{"formula": "FeCo5Al4", "case": "thin film exposing the (110) face, thickness of about 8 Å, with substitution of the outermost Al by Sn", "xc": "vdW-DF2", "density of states within about 0.2 eV of the Fermi energy [states/eV per atom]": 0.539, "degree of spin polarisation around EF [%]": -7.66, "maximum site-projected spin moment [Bohr magnetons]": 2.608}
{"formula": "Ti2PdN(11-20) surface", "sg": "#194", "case": "d_slab = 7.4 Å", "xc": "r²SCAN+D3(BJ)-ATM", "density of states within about 0.2 eV of the Fermi energy [states/eV per atom]": 0.728}
{"formula": "delta′-dititanium nitride(101) surface", "case": "d_slab = 3.7 Å", "xc": "HISS", "density of states within about 0.2 eV of the Fermi energy [states/eV per atom]": 0.439}
{"formula": "Pd4Au3In2", "sg": "#12", "xc": "OFR2", "density of states within about 0.2 eV of the Fermi energy [states/eV per atom]": 0.324}
{"formula": "TiRhPtZn(100) surface", "sg": "#119", "case": "d_slab = 6.0 Å", "xc": "HSE06", "density of states within about 0.2 eV of the Fermi energy [states/eV per atom]": 0.595}
{"formula": "Ti2NbIn", "sg": "#63", "xc": "r²SCAN", "density of states within about 0.2 eV of the Fermi energy [states/eV per atom]": 0.950}
{"formula": "CaCu2GaGe", "sg": "#44", "xc": "GGA-PBEsol", "density of states within about 0.2 eV of the Fermi energy [states/eV per atom]": 0.397}
{"formula": "Ga4AlN2P3", "sg": "#160", "xc": "r²SCAN+SOC", "density of states within about 0.2 eV of the Fermi energy [states/eV per atom]": 0.040}